r2SCAN+U run on Zn2CoSiO5 (space group No. 12) finished: shear modulus G = 44.9 GPa, elastic modulus = 120 GPa
r2SCAN meta-GGA run on LaRh5Si2 (space group No. 71) finished: volumetric mass density = 9.15 g/cm^3, E_hull (compound itself excluded from the hull) = 17 meV per atom, N(EF) = 0.49 per eV per atom
r2SCAN, from the Fermi surface run on Y4Ni3Ir (space group Pmm2) finished: average plasma frequency ωp = 3.61 eV
an independent-particle absorption spectrum (r2SCAN, shifted to HSE06's gap) run on Ca3Ga2Si3O12 (space group Ia-3d) (remark: 0.60 eV above the gap) finished: threshold energy hν for an absorption coefficient of 1 per micron = 7.04 eV
r2SCAN meta-GGA run on Pd4Cu5Sb (space group No. 2) finished: volumetric mass density = 10.37 g/cm^3, E_hull (compound itself excluded from the hull) = 44 meV per atom, cohesive energy = 4.02 eV/atom, N(EF) = 0.28 per eV per atom
Boltzmann equation in r2SCAN+U run on Ba2CrNbO6 (space group No. 194) finished: wave-like tunneling fraction of the lattice thermal conductivity at 300 K from the Boltzmann transport equation with r2SCAN+U = 10.18 %, mean fractional linewidth ⟨Γ/ω⟩ at T = 300 K from the r2SCAN+U phonon Boltzmann equation = 1.62 %
r2SCAN meta-GGA run on Lu2ZrO5 (space group Cmcm) finished: ω_max(Γ) without LO-TO splitting = 721 cm-1, Raman efficiency of the most intense line between 120 and 400 cm⁻¹ = 40.1 10⁻⁹ per cm and steradian, peak area of the strongest Raman mode in the 120–400 cm⁻¹ region normalized to the area of the entire spectrum = 11 %, total Raman scattering efficiency in the 120–400 cm⁻¹ range (excluding LO modes) = 155.7 10⁻⁹ per cm and steradian
r2SCAN meta-GGA run on Sc2MnH6 (space group No. 225) finished: largest atomic magnetic moment = 0.23 Bohr magnetons, magnetisation μ0M = 0.11 T, spin polarization ratio at the Fermi energy (absolute value) = 60 %, energy gain of the FM state over the most stable alternative spin configuration = 26 meV per magnetic atom
r2SCAN+rVV10 run on AgGaTeSe (space group I212121) finished: highest principal lattice thermal conductivity (LTC) at 300 K from an r2SCAN phonon BTE calculation = 0.64 W/mK
r2SCAN meta-GGA run on NiIr2 (space group No. 71), (011)-oriented surface, no spin finished: E_vac − EF = 5.02 eV
r2SCAN meta-GGA run on Sc2CuSe (space group No. 63) finished: E_form = -1.03 eV/atom
r2SCAN+rVV10 run on BiIn3Te2 (space group No. 164) finished: total magnetic moment per atom = 0.00 μB per atom